1. Mo(110), with half a layer of O in threefold hollows (2×1), surface Mo atom (bonded to O and 10 Mo, and to C of the adsorbate; 1.0 Å below the adsorbate-free surface's top heavy atom) beside intact adsorbed MgCp2, coverage 0.89 per nm²: r2SCAN on r2SCAN+rVV10 geometries (remark: partly dissociated, with a bond stretched by over 18%) initial-state Bader charge of Mo (no core hole) 0.50 e, q_Bader(Mo) with the core hole (hole charge included) 0.06 e